Computed values

We ran ωB97M-V//ωB97X-D3(BJ) on the gas-phase dissociative electron attachment e⁻ + LaCl2(NMe2) → LaCl(NMe2) + Cl⁻ (remark: not checked against measurements) and found that its thermodynamic threshold (T = 0 K) is 1.87 eV.
When the gas-phase dissociative electron attachment e⁻ + CoCl(CO)2 → CoCl(CO)⁻ + CO is calculated with ωB97M-V//ωB97X-D3(BJ) (remark: not checked against measurements; spin-contaminated), the thermodynamic threshold (T = 0 K) is -0.80 eV.
We ran B2GP-PLYP-D3(BJ)//ωB97X-D3(BJ) on F atom elimination from CrF2 upon gas-phase electron capture to leave the CrF⁻ anion (remark: not checked against measurements) and found that its thermodynamic threshold (T = 0 K) is 4.32 eV.
We ran PBE0-D3(BJ)//ωB97X-D3(BJ) on the gas-phase dissociative ionization e⁻ + Ru(PhEt)(chd) → Ru(PhEt) + chd⁺ + 2 e⁻ (PhEt: ethylbenzene, chd: 1,3-cyclohexadiene) (remark: not checked against measurements; the double hybrid and the other functionals disagree) and found that its thermodynamic threshold (T = 0 K) is 11.39 eV.
We ran ωB97M-V//ωB97X-D3(BJ) on the gas-phase dissociative ionization e⁻ + SnCl3(SMe) → SnCl3 + SMe⁺ + 2 e⁻ (remark: not checked against measurements) and found that its thermodynamic threshold (T = 0 K) is 11.93 eV.
We ran B2GP-PLYP-D3(BJ)//ωB97X-D3(BJ) on the gas-phase electron-impact dissociative ionization e + IrOI → IrO⁺ + I + 2e (remark: not checked against measurements; a ground state's spin is unsure) and found that its thermodynamic threshold (T = 0 K) is 12.35 eV.
When the gas-phase dissociative ionization e⁻ + GeBrI3 → GeBrI2⁺ + I + 2 e⁻ is calculated with CCSD(T)//ωB97X-D3(BJ) (remark: not checked against measurements), the thermodynamic threshold (T = 0 K) is 10.00 eV.
When the gas-phase ion-pair formation e⁻ + MoMeCl → MoCl⁺ + CH3⁻ + e⁻ is calculated with CCSD(T)//ωB97X-D3(BJ) (remark: not checked against measurements), the thermodynamic threshold (T = 0 K) is 10.40 eV.